Simulation summary

Q: What does HSE06 give for the (010) facet of Al<sub>2</sub>NP (space group Cm) (5.2 Å film)?
A: The calculated E<sub>g</sub> is 1.75 eV.